Calculated properties

Crystal, Symmetry, System, Functional, Remark, Result
OH⁻-induced splitting of GeH2(SiH3)-SiH3 (SiGe model cluster) at its Ge–Si bond under aqueous conditions, -, "1 further explicit water, etchant at 1 mol/L, direct path with no adduct", DLPNO-CCSD(T)/CBS//B3LYP-D4 plus ωB97M-V/SMD solvation, this method missed its lab check; with so few waters the barrier may be far off; ωB97M-V's barriers for Ge and SiGe are far above those from measured etch rates, activation free energy at 25 °C (largest rise from the reactants or any earlier minimum) 101.8 kJ/mol; base-10 logarithm of the per-bond Eyring rate in s⁻¹ at 25 °C and an etchant concentration of 1 mol L⁻¹ -5.0
diamond cubic Si, Fd-3m, "Bi on Si's site next to C on Si's site, charge 0, spin 1/2, about C3v symmetry, nucleus: Bi with 1 C at 2.60 Å and 3 Si at 2.65 Å, part of the defect, 2.6 Å from the atom with the most spin", HSE06 hybrid DFT, -, spin density integrated over the atom's Voronoi cell 0.077 electrons; atomic s spin population ρs (PAW sphere) 0.061 electrons; PAW-sphere p spin population of the atom -0.006 electrons; d-orbital spin population in the atom's PAW sphere 0.005 electrons
amorphous gallium-zinc oxide (5:1 Ga:Zn), -, "Zn atom (bonded to 4 O; to 5 O without the defect; 2.23 Å from the defect) at an O vacancy holding one H (charge -1; as H on metal; the missing O was bonded to 2 Ga and 2 Zn; nearest metals Zn at 1.6 Å, Ga at 1.8 Å, Ga at 2.1 Å, Zn at 2.2 Å and Ga at 3.2 Å)", r2SCAN meta-GGA, such values missed their lab check; a learned potential made the glass; metals trap two of the electrons, nuclear quadrupole coupling constant C_Q of ⁶⁷Zn -20.0 MHz; quadrupolar asymmetry 0.46
Pd5 cluster on Rh(111), -, unreacted with the surface, RPBE, the same calculation in r2SCAN+rVV10 missed its lab check, E(heaped or upright) − E(flat-lying) 0.83 eV